DFT results

Within RPBE, N diffusion along the symmetrical [1-10] tilt boundary (Σ = 3, (112) boundary plane) in face-centred cubic Rh (remark: the same calculation in r2SCAN missed its lab check) is found to have an activation energy Q for diffusion parallel to [1-10], incl. any defect formation of 0.39 eV, an activation energy Q for diffusion parallel to [11-1], incl. any defect formation of 1.24 eV, an activation energy difference relative to bulk diffusion, along the easiest direction of -0.74 eV and a difference between grain-boundary and bulk activation energies plus segregation energy (lowest-barrier direction) of -1.39 eV.
Within r2SCAN, grain boundary diffusion of Al along the Σ7 (321)[-111] symmetric tilt boundary in fcc Cu (remark: this method missed its lab check) is found to have an activation energy Q for diffusion parallel to [-111], incl. any defect formation of 1.11 eV, an activation energy Q for diffusion parallel to [1-45], incl. any defect formation of 1.11 eV, an activation energy difference relative to bulk diffusion, along the easiest direction of -0.77 eV and a difference between grain-boundary and bulk activation energies plus segregation energy (lowest-barrier direction) of -0.90 eV.
Within RPBE, Nb self-diffusion along the Σ5 (310)[001] symmetric tilt grain boundary in bcc Nb (remark: the same calculation in r2SCAN missed its lab check) is found to have an activation energy Q for diffusion parallel to [001], incl. any defect formation of 0.25 eV.
F diffusing along the (20-21)[1-210] STGB of hcp Ru was studied in PBEsol (remark: the same calculation in r2SCAN missed its lab check), where its activation energy Q for diffusion parallel to [1-210], incl. any defect formation equals 1.94 eV, its activation energy Q for diffusion parallel to [10-1-4], incl. any defect formation equals 3.69 eV, its activation energy difference relative to bulk diffusion, along the easiest direction equals 0.01 eV and its difference between grain-boundary and bulk activation energies plus segregation energy (lowest-barrier direction) equals -1.65 eV.